Simulation summary

crystal; symmetry; case; theory; remark; result
monoclinic Au2 Bi2 Cs1 K2 Rb1; Pm; -; r2SCAN; -; theoretical band gap 0.98 eV
trigonal Ba1 Be1 H1 Sb1; P3m1; -; LAK; -; m_e* 0.64 m0
Fe4Al3; I4/mmm; +1.5% uniaxial strain along [001]; r2SCAN; without LO-TO splitting; highest Γ-point phonon frequency 358 cm^-1
trigonal Re1 Se3 Te1 Zr1; P3m1; under 4 GPa pressure; optB88-vdW; -; mean atomic volume 23.0 Å³/atom